Calculated properties

HSE06 run on In2Ga2NSb3 [P3m1, trigonal], +1.2% shear, axes [11-20] and [0001] finished: mean density of states in a window of roughly ±0.2 eV centred on EF = 0.112 states/eV per atom, strain energy = 0.297 meV per atom, stress in shear = 0.297 GPa